Simulation summary

CHGNet 0.3.0+D3(BJ) (machine-learned potential) run on MgBe2SeS2 (space group Cc), uniaxial strain ε = +2.4% along [001] finished: strain energy Es = 1.963 meV/atom, σ (uniaxial, tension positive) = 1.577 GPa
PBEsol run on Sc3In2GaN6 (space group P3m1), +1.12% shear strain between [1-100] and [0001] finished: strain energy Es = 0.276 meV/atom, shear stress τ = 0.561 GPa
AM05 run on GaAlBP3 (space group P3m1), (0001) plane strained biaxially by +0.75% finished: strain energy Es = 1.180 meV/atom, average in-plane stress (tensile positive) = 1.479 GPa
WC run on Sr2CAs2ClBr (space group Cm), uniaxial [010] strain of -1.5%, laterally clamped finished: strain energy Es = 0.915 meV/atom, σ (uniaxial, tension positive) = -0.563 GPa